Computed values

| Compound | Case | Functional | Remark | Result |
|---|---|---|---|---|
| protonolysis reaction SiCl2I2(g) + HI(g) → SiClI3(g) + HCl(g) | - | CCSD(T)//ωB97X-D3(BJ) | - | enthalpy of reaction at 298 K 12.3 kJ/mol |
| unfunctionalized NiAl(110) | ordered monolayer of C6H6O (R-OH → RO* + ½ H2, R = phenyl) | optB88-vdW on rev-vdW-DF2 geometries | this kind of calculation missed its lab check | coverage Γ with the lowest energy per adsorbed molecule (3.46 or 4.33) 4.33 molecules/nm² |
| the gas-phase ligand exchange SiH2I2 + Si(CH3)3(N(CH3)2) → SiH2IN(CH3)2 + SiI(CH3)3 | - | PBE0-D3(BJ)//ωB97X-D3(BJ) | not checked against measurements | 298 K activation enthalpy for the singlet channel measured from the separated-reactant asymptote 82.4 kJ/mol |
| non-crystalline In-Zn oxide of metal composition In:Zn = 5:1 | O atom (bonded to 3 In and 1 Zn; 3.63 Å from the defect) at an O vacancy (charge 0; the missing O was bonded to 2 In and 2 Zn; nearest metals In at 1.6 Å, Zn at 1.9 Å, In at 2.2 Å, Zn at 2.7 Å and In at 3.8 Å) | LAK on r²SCAN geometries | such values missed their lab check; a learned potential made the glass; it may ionize in a larger cell | C_Q(¹⁷O) 1.47 MHz |
| surface reaction MoI3(a) → MoI2(a) + I(a) on the Si termination of hexagonal MoSi2(10-11) | - | r²SCAN+rVV10//rev-vdW-DF2 | the same calculation in rev-vdW-DF2 missed its lab check; the surface itself rearranges; no saddle, as the path falls straight to the products | barrier along the proposed path, relative to the adsorbed reactant 0.13 eV |
| rearranged form of amorphous InGaZnO4 with OH, then modified (OH replaced by F: 6.9 per nm²) | recoil ejection of GaF from the surface, kick along the outward normal to the group GaF as a whole with ligands that it shared with its neighbours, which has 3 Ga-O, 1 Ga-F and 1 F-In bonds to the surface and whose Ga lies 1.70 Å below the highest atom, 1.16 nm² cell at 0 K, one trajectory after a recoil of 14.17 eV, the departing fragment being the kicked atoms with any ligands that hung on them, less any that have broken away | r²SCAN molecular dynamics | a learned potential made the glass | F_restore on the departing fragment, t = 96.14 fs 2.38 eV/Å; F_restore on the departing fragment, t = 120.14 fs 3.03 eV/Å; F_restore on the departing fragment, t = 146.6 fs -1.69 eV/Å; F_restore on the departing fragment, t = 180.91 fs -4.69 eV/Å; F_restore on the departing fragment, t = 218.61 fs -6.56 eV/Å; F_restore on the departing fragment, t = 260.04 fs -3.78 eV/Å |
| the first intermediate in the aqueous cleavage of the Sc-O bond of Sc(OH)F(H2O)-OSc(OH)2(H2O) (a cluster model of Sc2O3) by H3PO4 | 3 further explicit waters, etchant at 1 mol/L, a path on which the metal first binds the new group; at this point: with the bond whole and a new group other than water on the metal | ωB97M-V/SMD//B3LYP-D4 | - | bond order (Wiberg) of the Sc–O linkage to the departing fragment 0.46 |
| bare Ru(0001) | band of the C-C stretch of CH bonded to two C and Ru (mixed with the bend of CH bonded to two C and Ru; the 5th highest in wavenumber of 5 such; one mode per cell) at the reacting site after the step RuCp2 → Ru(C5H5)* + C5H5*, 1.0 nm² cell | r²SCAN+rVV10 | the product may have lower forms | average length of the stretching bonds 1.468 Å; Cartesian interatomic force constant along the bond 21.5 eV/Å²; contribution of the assigned motion to the band 40 % |
| hexagonal La2O3 | substitutional Al impurity at the La site next to a substitutional Al impurity at the La site (AlLa–AlLa), in the q = 0 charge state | r2SCAN | - | avg. Bader charge (2 O sites, 1.3 Å from defect center) -1.61 e; avg. Bader charge (4 O sites, 2.7 Å from defect center) -1.53 e; avg. Bader charge (4 La sites, 3.4 Å from defect center) 2.10 e; avg. Bader charge (3 O sites, 3.9 Å from defect center) -1.40 e; avg. Bader charge (2 O sites, 4.9 Å from defect center) -1.41 e |
| GaN | substitutional Sc impurity at the Ga site next to an interstitial H atom (Sc(Ga)–H(i)), in the q = -1 charge state | r2SCAN | - | Bader effective charge of an individual N atom at a distance of 2.0 Å from the defect center -1.65 e; avg. Bader charge (2 N sites, 2.1 Å from defect center) -1.67 e; avg. Bader charge (2 Ga sites, 2.3 Å from defect center) 1.63 e; avg. Bader charge (2 Ga sites, 2.8 Å from defect center) 1.61 e; avg. Bader charge (3 N sites, 3.0 Å from defect center) -1.60 e; Bader effective charge of an individual N atom at a distance of 3.1 Å from the defect center -1.68 e |
| GaAs | substitutional C impurity at the As site next to a substitutional Si impurity at the Ga site (CAs–SiGa), in the q = 0 charge state | r2SCAN | - | avg. Bader charge (3 Ga sites, 2.6 Å from defect center) 0.81 e; avg. Bader charge (3 As sites, 3.0 Å from defect center) -0.75 e; avg. Bader charge (6 As sites, 4.1 Å from defect center) -0.67 e; avg. Bader charge (2 As sites, 4.8 Å from defect center) -0.67 e; avg. Bader charge (3 Ga sites, 5.1 Å from defect center) 0.67 e |
| rhombohedral AlLaO3 | substitutional N impurity at the O site next to a vacant O site (NO–VO), charge +3, C1 symmetry, local vibrational mode: the only one found about its light atoms, mainly a stretch of Al-N | RPBE at r²SCAN's lattice | its lab check passed, but had no case like this; may lie within the host's longitudinal optical band | ω_harm 789 cm⁻¹ |